DFT results

## Rb3NiF7 (space group P4/mbm, #127), S-for-F substitution (S_F) (6-fold site), 1-in-28 replacement
MS0 results
total magnetic moment per cell: 1 μ_B

## ZnGaAlS4 (space group I-4, #82), Hg-for-Zn substitution (Hg_Zn), 1-in-5 replacement
HSE results
calculated maximum gap around the Fermi energy: 3.687 eV
calculated E_LUMO − E_HOMO: 3.687 eV

## SrCaMgP2, (110)-oriented slab, ≈8-Å-thick layer with the outermost Ca substituted by Cd, indices in the ordered crystal's lattice basis
GGA-PBEsol results
calculated minimum direct band gap: 0.903 eV

## NpIr2Si2 (space group P4/nmm, #129)
r²SCAN results
remark: not the ground state
total magnetic moment per atom: 0.71 μ_B/atom

## BiInSe3(001) (space group Pnma, #62), 13.5 Å thick layer
HSE03+SOC results
electron affinity: 4.44 eV

## NiSi2 (nickel disilicide) (space group Fm-3m, #225), Cr-for-Ni substitution (Cr_Ni), 1-in-16 replacement
HSE12s results
remark: doubtful
density of states within about 0.4 eV of the Fermi energy: 0.212 states/eV per atom

## RhCoAl2(110) (space group Fm-3m, #225), 8.2 Å thick layer
WC results
remark: doubtful: it includes the strain energy of another functional's geometry
E_surf: 2.17 J/m2

## In3Al2Sb5(100) (space group I-4m2, #119), 4.5 Å thick layer
GGA-PBEsol results
E_vac − E_VBM: 4.86 eV

## MoCoP (space group Pnma, #62)
TASK results
density of states within about 0.4 eV of the Fermi energy: 0.589 states/eV per atom

## InMnVF6 (space group P312, #149), neutral F interstitial (F_i), 27-atom simulation cell
r²SCAN results
maximum host-atom displacement Δr_max: 0.845 Å

## RuNi2Al3 (space group P-3m1, #164), neutral Ni monovacancy (V_Ni), 36 atoms per supercell, pure elements as reference
r²SCAN results
ΔEf: 1.11 eV

## RuSb(010) (space group Pnma, #62), 9.5 Å thick layer
r²SCAN results
work function Φ: 4.56 eV

## CdSnWO6(100) (space group P4_2nm, #102), 7.3 Å thick layer
GAM results
electron affinity: 4.86 eV

## Cs2Pb2I3Br3 (space group Pmc21)
HSE results
enthalpy of mixing ΔH_mix from the Pnma end members CsPbBr3 and CsPbI3: 10.40 meV per atom

## Ba6GaSb2 (space group P31m), neutral B interstitial, 27-atom cell
HSE results
density of states within about 0.4 eV of the Fermi energy: 0.571 states/eV per atom

## CsRbI2Cl12 (space group R-3m, #166)
HSE results
calculated band-gap energy: 2.98 eV